First-principles data

Task: estimate the GGA-PBE result for the (001) surface of Cu (Fm-3m) (5.4 Å film).
Answer: density of states within about 0.2 eV of the Fermi energy 0.329 states/eV per atom